In the lab, CsH (Fm-3m) shows a band gap of 4.4 eV (at zero pressure). When the CsCl-type cesium hydride(110) surface in Pm-3m (slab thickness = 5.4 Å) is calculated with HSEsol, the calculated electronic band gap is 2.80 eV.
We ran SevenNet-l3i5+D3(BJ) (machine-learned potential) on MgCdZn<sub>2</sub>O<sub>4</sub> in P3m1 and found that its C44 is 25.89 GPa.
When the (010) surface of GaAlAs2 in Cm (10.1 Å film) is calculated with MS2 (remark: doubtful: it includes the strain energy of another functional's geometry), the specific surface energy is 0.80 J/m^2.
When LuAP in R32 is calculated with mBJ, the CBM effective mass is 0.51 m_e.
We ran LAK on the beta-diantimony tetroxide(001) surface (slab thickness = 9.1 Å) (remark: doubtful: it includes the strain energy of another functional's geometry) and found that its specific surface energy is 1.40 J/m^2.
When the Cs<sub>3</sub>BrI<sub>2</sub>(100) surface in Cmmm (slab thickness = 9.4 Å) is calculated with PBE0@PBE, the CBM depth below vacuum is 0.89 eV.
We ran PBEsol on CdZn<sub>2</sub>O<sub>3</sub> in P6<sub>3</sub>mc and found that its calculated energy gap between occupied and unoccupied states is 0.062 eV.
We ran PBE+D3(BJ) on a 2D sheet of W<sub>2</sub>MoS<sub>6</sub> in Cm (1L nanosheet) and found that its energy of cleavage is 0.54 J/m^2.
When L10 PdAu in P4/mmm is calculated with PBEsol, the K<sub>0</sub> is 188 GPa.
When Pt substituting for Ru in MgRuSn4 in I4/mcm (1 in 4) is calculated with PBEsol, the length of lattice vector a is 6.761 Å, the c is 11.38 Å, the ⟨d⟩ from the doped site to its 10 NNs is 2.884 Å and the volumetric strain based on volume per atom is 2.000 %.
When the HfZrGe<sub>2</sub>(100) surface in Pmmn (slab thickness = 7.9 Å) is calculated with optB88-vdW, the workfunction is 4.01 eV.
We ran PBEsol on the ZrTiN<sub>2</sub>(11-20) surface in P-6m2 (slab thickness = 7.7 Å) and found that its specific surface energy is 2.93 J/m^2.